RhHCl2* + H* → RhCl2* + H2* on Rh(111) / r2SCAN+rVV10//rev-vdW-DF2 (remark: the same calculation in rev-vdW-DF2 missed its lab check; only an estimate, as no saddle converged; the slab's lower magnetic state isn't used) / ETS − EIS, with the reactants adsorbed separately as the initial state: 0.48 eV
reaction TiI4* + Si* → TiI3* + SiI* on Si-terminated C54-TiSi2(111) precovered with 8.8 Si per nm², 1.36 nm² cell / RPBE//rev-vdW-DF2 / ETS − EIS, with the reactants adsorbed separately as the initial state: 0.75 eV / coverage-induced shift of the transition-state energy from its clean-surface value, both relative to the gas phase: 1.04 eV
the reaction C6H6* + O* → cyclo[CCHCHCHCHCH]* + OH* on Ru(10-11) / r2SCAN+rVV10//rev-vdW-DF2 (remark: the same calculation in rev-vdW-DF2 missed its lab check) / ETS − EIS, with the reactants adsorbed separately as the initial state: 1.58 eV
reaction of adsorbed cyclo[CCCHCHCHCH] with adsorbed O to adsorbed cyclo[CCCCHCHCH] and OH on Mo(321) / optB88-vdW//rev-vdW-DF2 (remark: the same calculation in rev-vdW-DF2 missed its lab check; the barrier may be too low, as DFT didn't follow the whole path) / ETS − EIS, with the reactants adsorbed separately as the initial state: 1.72 eV
N2H4* + F* → NH2NH* + HF* on Ir(211) / rev-vdW-DF2 (remark: this method missed its lab check; the top lies below the separated reactants or products) / ETS − EIS, with the reactants adsorbed separately as the initial state: 0.27 eV
the reaction Ti(N(CH3)2)2Cl2* + AlH(CH3)2* → Ti(N(CH3)2)2Cl* + AlH(CH3)2Cl* on Al-terminated γ-TiAl(110) / r2SCAN+rVV10//rev-vdW-DF2 (remark: the same calculation in rev-vdW-DF2 missed its lab check; the saddle is only one stage's, and another may be higher; DFT didn't follow the whole path; the slab's lower magnetic state isn't used) / ETS − EIS, with the reactants adsorbed separately as the initial state: 1.00 eV
reaction Ni(Me-amd)* + H* → Ni* + HMe-amd* on Ni(111), HMe-amd: N,N'-dimethylacetamidine, Me-amd: N,N'-dimethylacetamidinate / optB88-vdW//rev-vdW-DF2 (remark: the same calculation in rev-vdW-DF2 missed its lab check) / ETS − EIS, with the reactants adsorbed separately as the initial state: 1.22 eV
the reaction Al(CH3)2* + TiI4* → Al(CH3)2I* + TiI3* on Al-terminated Al3Ti(110) / rev-vdW-DF2 (remark: this method missed its lab check; the saddle is only one stage's, and another may be higher; DFT didn't follow the whole path; further bonds break past the saddle) / ETS − EIS, with the reactants adsorbed separately as the initial state: 0.20 eV
reaction SiH4* + Cl* → SiH3* + HCl* on the Si/Ti-terminated Ti5Si3(0001) surface / RPBE//rev-vdW-DF2 (remark: its magnetic state may differ from rev-vdW-DF2's; the program warned about an electronic state) / ETS − EIS, with the reactants adsorbed separately as the initial state: 2.88 eV
AlI3* + CuI* → AlI4* + Cu* on θ-CuAl2(001) (Al termination) / r2SCAN+rVV10//rev-vdW-DF2 (remark: the same calculation in rev-vdW-DF2 missed its lab check; further bonds break past the saddle) / ETS − EIS, with the reactants adsorbed separately as the initial state: 1.17 eV
Al(CH3)2ClI + TaI4 → Ta(CH3)I4 + Al(CH3)ClI reaction with all species adsorbed on Al-terminated Al3Ta(110) / RPBE//rev-vdW-DF2 (remark: only an estimate, as no saddle converged) / ETS − EIS, with the reactants adsorbed separately as the initial state: 2.44 eV
the reaction CH3CH* + O* → CH3C* + OH* on Co(0001) / RPBE//rev-vdW-DF2 / ETS − EIS, with the reactants adsorbed separately as the initial state: 1.13 eV
conversion of adsorbed Al(C2H5)2 and adsorbed ScBr3 into adsorbed Al(C2H5)2Br and adsorbed ScBr2 on Al/Sc-terminated Al3Sc(111) / optB88-vdW//rev-vdW-DF2 (remark: the same calculation in rev-vdW-DF2 missed its lab check) / ETS − EIS, with the reactants adsorbed separately as the initial state: 1.23 eV
CHCHCHCHCHCHCCH* + O* → CHCHCHCHCHCHCC* + OH* on Cu(111) / optB88-vdW//rev-vdW-DF2 (remark: the same calculation in rev-vdW-DF2 missed its lab check; close to its periodic image, so may depend on the cell's size) / ETS − EIS, with the reactants adsorbed separately as the initial state: 0.67 eV